Calculated properties

The reaction C2H4(g) → C2H4* (addition to dangling bonds; one C atom bonds to each site) at two top atoms that face each other across a trough (bare Si and bare C) on 4H-SiC(11-20) with H on all other sites (1.07 nm² cell) was studied in r²SCAN+rVV10, where its length of the new C-Si bond in the product equals 1.90 Å and its length of the new C-C bond in the product equals 1.58 Å.